{"formula": "Σ17(410) Cu GB with S_i at site 1", "xc": "LDA (SIESTA, on a learned potential's structure, single-ζ)", "specific resistance [fΩ m²]": 0.6951}
{"formula": "second variant of the (11-23) grain boundary in ruthenium with both its loosely packed atom and its tightly packed atom missing", "xc": "r²SCAN (CP2K, on a learned potential's structure)", "specific resistance [fΩ m²]": 0.7588}
{"formula": "Σ3 twist (110) copper grain boundary with a single Cu vacancy at the expanded site", "xc": "LDA (CP2K, unrelaxed, minimal basis)", "specific resistance [fΩ m²]": 0.2488}
{"formula": "Cu Σ9(221) grain boundary with C at interstitial site 3 (2× supercell)", "xc": "LDA (SIESTA, on a learned potential's structure, single-ζ)", "specific resistance [fΩ m²]": 0.3595}